Simulation summary

strontium cobalt oxide (SrCo4O8) (space group R-3m), Co_i[0], 26-atom cell by HSEsol => net spin moment of the cell 4.995 μB, largest spin moment on one atom 2.590 μB
intermetallic Zr4Co3NiBi4 (space group P-43m) by r²SCAN => density of states within about 0.4 eV of the Fermi level 0.353 states/eV per atom, shear modulus (Hill average) 65.93 GPa, Young's modulus (Hill average) 168.6 GPa, energy of mixing from ZrNiBi and ZrCoBi in the F-43m structure 1.130 meV/atom, Poisson's ratio (Hill average) 0.279, longitudinal speed of sound in a polycrystal 4.631 km/s
intermetallic MgSc6Ir5 (space group Immm) by vdW-DF2 => density of states within about 0.4 eV of the Fermi level 0.409 states/eV per atom
indium gallium arsenide (InGa4As5) (space group Cm), V_As[0] (site 2 of 5), 30-atom cell, from the pure elements by PBEsol+D3 (remark: doubtful: it includes the strain energy of another functional's geometry) => formation energy 3.15 eV
GaCu8SiGe (space group Imm2) by r²SCAN => density 8.144 g/cm³, mean distance to the nearest neighbour 2.439 Å, lattice constant a 3.868 Å, lattice constant b 6.248 Å, lattice constant c 11.45 Å, mean distance from Ge to its 10 nearest neighbours 2.525 Å
A15 Ta3Au (space group Pm-3n), Hf substituting for Au, 1 in 8 by GGA-PBEsol => density of states within about 0.4 eV of the Fermi level 1.033 states/eV per atom
Mn5Ti6ZrSc4P8 (space group Cmm2) by r2SCAN+rVV10 (remark: doubtful: it includes the strain energy of another functional's geometry) => formation energy -1.10 eV per atom
Cu2ZnGeTe4 (space group I-42m), Ir substituting for Zn, 1 in 5 by SevenNet-l3i5 (machine-learned potential) => substitution energy 1.99 eV
W3TaS7Se (space group Pm) by rev-vdW-DF2 => density of states within about 0.4 eV of the Fermi level 0.263 states/eV per atom
ZrRb2BrCl5 (space group I4mm) by r²SCAN => formation energy -2.22 eV per atom
intermetallic HfNi6Ga6 (space group C2/m), Zn_Ga (site 3 of 3), 1 in 12 by r2SCAN+SOC => density of states within about 0.4 eV of the Fermi level 0.552 states/eV per atom
Cu2ZnSnS4 (space group I-4), Sc substituting for Zn, 1 in 4 by TPSS (remark: doubtful: it includes the strain energy of another functional's geometry) => substitution energy -1.74 eV
Mg2YAs2 (space group P-3m1), (0001) surface, 13.7 Å film by optB88-vdW (remark: doubtful: it includes the strain energy of another functional's geometry) => surface energy 0.72 J/m²
intermetallic LaCuZnGa2 (space group I-4m2) by optB88-vdW => density of states within about 0.4 eV of the Fermi level 0.445 states/eV per atom
Sn5Ge5Si2 (space group Pm), Sb_Ge (next to 2 Ge and 2 Sn), 1 in 10 by HSE12s => density of states within about 0.4 eV of the Fermi level 0.168 states/eV per atom
Cs3TaS2Se2 (space group Fmm2) by GGA-PBEsol => formation energy -1.21 eV per atom
intermetallic Ir3InAl2 (space group P4/mmm), Si_In, 1 in 4 by PBEsol+D3(BJ)-ATM (remark: doubtful) => density of states within about 0.4 eV of the Fermi level 0.229 states/eV per atom
intermetallic SrPt4In (space group F-43m) by r²SCAN => lattice constant a 7.692 Å
La4Ag3Sn (space group I4/mmm), (100) surface, 5.4 Å film by HSE => density of states within about 0.2 eV of the Fermi level 0.946 states/eV per atom
Ta3Zn2N (space group P4132), (001) surface, 6.9 Å film by GGA-PBEsol => work function 4.11 eV
Cd2MgSSe2 (space group Imm2) by GGA-PBEsol => lowest optical phonon at the zone centre (negative if imaginary) 43.46 cm⁻¹
intermetallic ScFeIn5 (space group Pmmm), Ru_Fe, 1 in 4 by DFT-LDA => density of states within about 0.4 eV of the Fermi level 0.536 states/eV per atom, spin polarisation near the Fermi level -8.91 %, net spin moment of the cell 1.071 μB, largest spin moment on one atom 1.946 μB
MoNi3 (space group P63/mmc), (10-10) surface, 13.0 Å film by GGA-PBEsol => surface energy 2.67 J/m²
intermetallic TiNb (space group I4/mmm), Nb_Ti[0] (next to 6 Nb and 8 Ti), 32-atom cell, Ti-rich by GGA-PBEsol => formation energy -0.15 eV
magnesium cadmium chloride (MgCd2Cl6), V_Cl[0] (next to 3 Cd) in a sheet, 27-atom cell by HSEsol (remark: doubtful) => ionization potential 5.85 eV
intermetallic Ta4VMo (space group I4/mmm) by MACE-MPA-0 (machine-learned potential) => formation energy -0.05 eV per atom
NiReMn2Y2Si4 (space group I-4) by vdW-DF2 => density of states within about 0.4 eV of the Fermi level 0.674 states/eV per atom, spin polarisation near the Fermi level -7.71 %, largest spin moment on one atom 2.329 μB
Zr3SSe3Te2 (space group P3m1), Sc_Zr (site 3 of 3), 1 in 12 by rVV10 => density of states within about 0.4 eV of the Fermi level 0.226 states/eV per atom
Al2PAs (space group R-3m), (11-20) surface, 9.0 Å film by r2SCAN+D4 => density of states within about 0.2 eV of the Fermi level 0.120 states/eV per atom
Pt3S2Se4, sheet by AM05 (remark: doubtful: it includes the strain energy of another functional's geometry) => formation energy -0.31 eV per atom
Ca2SnO4 (dicalcium stannate) (space group Pbam), Zn_Sn, 1 in 4 by AK13 => net spin moment of the cell 2 μB, largest spin moment on one atom 0.276 μB
Ta3Sr3BaNaO12 (space group R-3m) by GGA-PBEsol => volume 13.5 Å³ per atom